{"compound": "CrIr3", "space_group": "P63/mmc", "system": "neutral Ir vacancy, 24-atom cell, Ir-rich", "method": "r2SCAN+rVV10", "remark": "doubtful: it includes the strain energy of another functional's geometry", "formation energy [eV]": 2.51}
{"compound": "monoclinic PtNi3Ge4", "space_group": "Pm", "system": "nickel-site copper (site 2 of 3), 16.7% Cu doping", "method": "r²SCAN", "lattice parameter a [Å]": 5.384, "b lattice parameter [Å]": 3.562, "unit-cell edge length c [Å]": 5.982, "average distance from the impurity site to the 10 nearest atoms [Å]": 2.607, "relative change in volume per atom [%]": 1.614}
{"compound": "orthorhombic BaSrCa6Se8", "space_group": "Imm2", "method": "r²SCAN", "volume [Å3/atom]": 28.3}
{"compound": "tetragonal Sr2Rh4Sn3Sb", "space_group": "P-4m2", "system": "neutral rhodium vacancy defect (site 1 of 3), 30 atoms per supercell, pure elements as reference", "method": "r2SCAN+SOC", "remark": "doubtful: it includes the strain energy of another functional's geometry", "formation energy [eV]": 0.99}
{"compound": "orthorhombic Sr2PdO4", "space_group": "Pbam", "method": "r²SCAN", "directional harmonic mean hole mass ⟨1/mh*⟩⁻¹ [mₑ]": 1.663}
{"compound": "(001)-oriented tetragonal Ti4In2C surface", "space_group": "I4_1/amd", "system": "slab thickness = 19.1 Å", "method": "r2SCAN+rVV10", "D(E) averaged from about 0.2 eV below to about 0.2 eV above EF [states/eV per atom]": 0.918}
{"compound": "MgScIr2Ga2", "space_group": "P-3m1", "system": "(11-20) surface, 6.5 Å film", "method": "HSE06", "theoretical band gap Eg [eV]": 0.00}
{"compound": "Sc5SbSe4", "space_group": "Immm", "method": "LDA", "D(E) averaged from about 0.2 eV below to about 0.2 eV above EF [states/eV per atom]": 0.576}
{"compound": "tetragonal BaCuSn", "space_group": "P4/nmm", "system": "barium-site zirconium, substitution level 1/8", "method": "r²SCAN", "substitution energy [eV]": 0.66}
{"compound": "SnSi10C", "space_group": "Pm", "system": "neutral Si-on-C antisite, 72-atom cell, from the pure elements", "method": "MACE-MPA-0 (machine-learned potential)", "formation energy [eV]": -1.66}
{"compound": "tetragonal NbNi9Cu2", "space_group": "P4/mmm", "system": "niobium-site vanadium, substitution level 1/4", "method": "r²SCAN", "lattice parameter a [Å]": 3.551, "unit-cell edge length c [Å]": 10.53, "average distance from the impurity site to the 12 nearest atoms [Å]": 2.487, "relative change in volume per atom [%]": -0.908}
{"compound": "Zr5InPb3", "space_group": "P63/mcm", "system": "Cd substituting for In, 1 in 4", "method": "PET-OMat-S (machine-learned potential)", "substitution energy [eV]": 0.34}
{"compound": "(11-20)-oriented hexagonal Rh2Zn4GeSi surface", "space_group": "P-6m2", "system": "slab thickness = 8.1 Å", "method": "PBEsol", "theoretical band gap Eg [eV]": 0.00}
{"compound": "Mg2ScTi3S8", "space_group": "R-3m", "method": "N12", "D(E) averaged from about 0.4 eV below to about 0.4 eV above EF [states/eV per atom]": 0.755}
{"compound": "pyrite-type PbO2", "space_group": "Pa-3", "system": "Ge substituting for Pb, 12.5% Ge", "method": "r²SCAN", "lattice parameter a [Å]": 5.286, "average distance from the impurity site to the 6 nearest atoms [Å]": 1.960, "relative change in volume per atom [%]": -4.461}
{"compound": "orthorhombic MgHf2O5", "space_group": "Cmc2_1", "system": "neutral hydrogen interstitial, supercell of 32 atoms", "method": "r2SCAN+rVV10", "total magnetization of the cell [μ_B]": 1, "largest on-site spin moment [μ_B]": 0.100}